DFT results

aluminum nitride AlN, cobalt on the aluminum site, -1 charge state, S = 3/2, near-C3v symmetry | HSE | sum of Al atomic spin populations 0.07 electrons | sum of Co atomic spin populations 2.65 electrons | sum of N atomic spin populations 0.28 electrons
α-Al2O3 (R-3c), Ga on Al's site next to Mg on Al's site, charge +1, spin 1, about C1 symmetry | DD-PBE0 on HSE06 geometries | sum of Al atomic spin populations -0.04 electrons | sum of Ga atomic spin populations 0.00 electrons | sum of Mg atomic spin populations 0.01 electrons | sum of O atomic spin populations 2.04 electrons